MS-PBEl run on ZrPdSi in P31m, Ga substituting for Si (next to 6 Pd and 3 Zr), 1 in 9 finished: density of states within about 0.4 eV of the Fermi level = 0.478 states/eV per atom
HSE run on rhombohedral CaHf₄S₈ in R3̄m, No. 166 finished: density of states within about 0.4 eV of the Fermi level = 0.276 states/eV per atom